Simulation summary

TiN(100) (clean surface), Mo atom (bonded to 2 O and 2 Cl, and to N of the surface) of intact adsorbed MoO2Cl2, coverage 0.86 per nm²
functional: r2SCAN+rVV10
d_Mo-O: 1.86 Å
d_Mo-Cl: 2.54 Å
r(Mo_ads–N_surf): 2.02 Å
height relative to the topmost heavy atom of the surface before adsorption: 1.9 Å

reaction Ni(dmap)* + O* → Ni(CH3N(CH3)CH2C(CH3)O)* + OH* on Ni(111), dmap: 1-dimethylamino-2-propoxide
functional: harmonic transition-state theory on r2SCAN+rVV10//rev-vdW-DF2
remark: the same calculation in rev-vdW-DF2 missed its lab check on barriers
log10 k_fwd (s⁻¹ per site, unit coverages) at 200 °C: 3.0
log10 k_fwd (s⁻¹ per site, unit coverages) at 300 °C: 4.8
log10 k_fwd (s⁻¹ per site, unit coverages) at 400 °C: 6.1
log10 of the reverse rate constant in s⁻¹ at 300 °C, per site at unit coverages: 6.2

a-Si3N4 with 4.3 NH2/nm² and 4.3 NH/nm², reaction N-H* + MoOF4 → N-MoOF3* + HF, 1.16 nm² cell
functional: optB88-vdW//r2SCAN+rVV10
remark: not checked against measurements; its edge-sharing tetrahedra may be unusually reactive; one patch of a glass that a learned potential made; the slab has a lower form
ΔE_rxn (separated reactants → adsorbed products): -1.00 eV
energy of the separated products relative to the separated reactants: -0.43 eV
ΔE_rxn (separated reactants → separated products, surface annealed): -0.59 eV
desorption energy of the gaseous by-product: 0.57 eV

reaction TiCp2* → Ti(Cp)* + (Cp)* on Si-terminated C54-TiSi2(111)
functional: harmonic transition-state theory on r2SCAN+rVV10//rev-vdW-DF2
remark: the same calculation in rev-vdW-DF2 missed its lab check on barriers; the surface itself rearranges; DFT didn't follow the whole path
log10 of the reverse rate constant in s⁻¹ at 300 °C, per site at unit coverages: -1.5

Ru/Ir(2 ML)/Rh(111) (single adatom, pseudomorphic film)
functional: PBEsol
remark: not checked against measurements; functionals disagree on its spin; the added element's arrangement is assumed
lowest-barrier direction's hop activation energy: 0.293 eV

low-density amorphous InGaZnO4 (4.75 g/cm³), O atom (bonded to 2 In, 1 Ga and 1 Zn at 1.86 to 2.31 Å), defect-free, quenched sample 5
functional: r2SCAN
remark: such values missed their lab check; a learned potential made the glass
NQCC C_Q for ¹⁷O: -1.95 MHz
electric field gradient asymmetry parameter: 0.61

an O vacancy holding one H in amorphous In-Ga-Zn oxide (In:Ga:Zn = 1:1:2), mean over sites, Fermi level at the conduction band minimum, against ½O2 and ½H2
functional: DD-PBE0
remark: a learned potential made the glass; not checked against measurements; some of its traps are shallow in r2SCAN, and may ionise in a larger cell
ΔE_f (charge -1): 3.96 eV

two H sitting in one O vacancy of amorphous In-Ga oxide having In:Ga = 1:5, mean over sites
functional: HISS
remark: a learned potential made the glass; not checked against measurements
minimum one-step diffusion barrier for H hopping between metal neighbors in the 0 charge state: 1.07 eV
smallest single-jump barrier from two H on metal atoms to one on a metal and one in an OH group in the 0 charge state: 1.40 eV
minimum activation barrier for one-step recombination of two metal-bound H into H2 at charge 0: 1.77 eV

an adlayer of cod on Pt(111), 1.69 nm² cell, cod: 1,5-cyclooctadiene
functional: RPBE//rev-vdW-DF2
remark: not checked against measurements; lies above a mixture of thinner and denser layers in rev-vdW-DF2
integral adsorption energy per adsorbate at 2.4 nm⁻² (negative if bound): -0.16 eV

H-decorated O vacancy near the interface of amorphous Al2O3 on amorphous InGaZnO4, 6.6 Å into the amorphous InGaZnO4 from interface 2
functional: r2SCAN
remark: one site in one model; one charge is only metastable; the glass itself may hold the carrier; the passivant doesn't stay bonded at the defect; includes a wider rearrangement of the stack; the same calculation in HSE06 missed its lab check
thermodynamic transition level ε(+3/+1) relative to the valence band maximum of amorphous InGaZnO4: 1.72 eV

HfN in Fm-3m, Mn atom occupying a Hf lattice site
functional: r2SCAN
remark: not checked against measurements
Mn impurity formation energy, referenced to bulk Mn and bulk Hf: 1.96 eV

PtSi in Pnma, Cl in an interstitial position
functional: LAK + defect scattering theory
remark: not checked against measurements; the crystal distorts easily, so it may depend on the cell; a host atom left its site as it relaxed
direction-averaged residual resistivity per atomic percent in the dilute limit: 48.5 μΩ cm per at.%

amorphous Al2O3 with 7.2 OH per nm², reaction O-H* + butanal → O-(butanal·H)*, 1.11 nm² cell
functional: HSE06-D3(BJ)//r2SCAN+rVV10
remark: r2SCAN+rVV10 missed its lab check on barriers; includes a surface proton's move; one patch of a glass that a learned potential made; other bonds change too; the slab has a lower form
activation energy E_a referenced to the adsorbed state: 1.03 eV

M-phase (P21/c) ZrO2 (-111) film with 6 layers of metal ions and vacuum on both sides, bare, doped with 1 Ti for Zr per 44 Å² cell, dopants in the middle layers
functional: r2SCAN+rVV10
remark: not checked against measurements; the k-mesh can miss a band edge
ionisation potential referenced to the higher of the two faces' vacuum levels: 6.85 eV
ionization energy of the surface with the lower vacuum level: 6.77 eV
electron affinity (EA) at the higher-vacuum-level face: 3.73 eV
electron affinity of the surface with the lower vacuum level: 3.66 eV
calculated band gap (counting any surface states): 3.1 eV

dissociation of adsorbed CH3C(O)O into adsorbed CH2C(O)O and H on Ir(111)
functional: r2SCAN+rVV10//rev-vdW-DF2
remark: the same calculation in rev-vdW-DF2 missed its lab check
forward activation barrier from the adsorbed reactant: 1.21 eV

the gas-phase dissociative ionization e⁻ + BO(OH) → BO + OH⁺ + 2 e⁻
functional: PBE0-D3(BJ)//ωB97X-D3(BJ)
remark: not checked against measurements
thermochemical threshold at 0 K: 19.01 eV

Ag in Fm-3m, Ag-site In at the (111) ISF, relative to its site in the bulk
functional: r2SCAN (VASP)
remark: not checked against measurements
site energy at 1.2 Å from the fault center (hexagonal stacking): -0.020 eV
E_site at d = 3.6 Å from the fault center (cubic layer): -0.003 eV
E_site at d = 5.9 Å from the fault center (cubic layer): 0.002 eV
E_site at d = 10.7 Å from the fault center (cubic layer): 0.000 eV

(012) twinning interface in monoclinic ZrO2
functional: PBEsol
remark: not checked against measurements; a lower structure may exist; may depend on the cell's size
work of separation: 1.78 J m-2

zinc-blende Ge0.5Si0.5, La atom occupying a Ge lattice site, ordered model, charge -1, La relaxed off the site, like an interstitial beside a vacancy, no free-carrier scattering, 1e20 defects/cm³
functional: PBEsol (partly with r2SCAN force constants) + T-matrix and Boltzmann transport
remark: the same calculation in r2SCAN missed its lab check on dopants that give free carriers; from a small supercell, whose images affect the defect strongly; the real, disordered material conducts heat much less well; rough, as an atom is too loosely held to be harmonic
mean defect-induced phonon scattering rate at 0.5 THz: 0.34 ns⁻¹
mean defect-induced phonon scattering rate at 1 THz: 8.5 ns⁻¹
mean defect-induced phonon scattering rate at 1.5 THz: 190 ns⁻¹
mean defect-induced phonon scattering rate at 2 THz: 180 ns⁻¹
mean defect-induced phonon scattering rate at 3 THz: 140 ns⁻¹
mean defect-induced phonon scattering rate at 4 THz: 140 ns⁻¹

W, (111) top surface, current along [10-1], single crystal with fully diffuse surfaces
functional: r2SCAN + a Boltzmann size-effect model
electrical resistivity as a 5 nm thin film at 295 K: 14.0 μΩ·cm
electrical resistivity as a 10 nm thin film at 295 K: 9.50 μΩ·cm
electrical resistivity as a 20 nm thin film at 295 K: 7.12 μΩ·cm

CH2CHCHCH adsorbed on the Ru(0001) surface
functional: rev-vdW-DF2
remark: this method missed its lab check
formation energy relative to CH4(g) and H2(g): 2.58 eV

oxygen vacancy with incorporated hydrogen near the interface of amorphous SiO2 on amorphous InGaZnO4, model 2, 0.5 Å into the amorphous InGaZnO4 from interface 1
functional: HSE06
remark: one site in one model; shallow levels aren't counted; the passivant doesn't stay bonded at the defect; includes a wider rearrangement of the stack
stable charge state at the a-InGaZnO4 VBM: 3 e
equilibrium charge state at E_F = E_C in a-InGaZnO4: 1 e

MgO in Fm-3m, Ti on Mg's site, charge +2
functional: PBEsol
on-site IFC of Ti (isotropic): 21.7 eV/Å²

a-InGaZnO (In:Ga:Zn = 3:1:2), O atom (neighbours Zn at 2.02 Å (which has 4 O), In at 2.10 Å (5 O), In at 2.17 Å (5 O), Zn at 2.39 Å (5 O)), defect-free, quenched sample 5
functional: r2SCAN ΔSCF
remark: not checked against measurements; a learned potential made the glass
O 1s core-level shift (CLS) from the mean O binding energy in the pristine film: -0.60 eV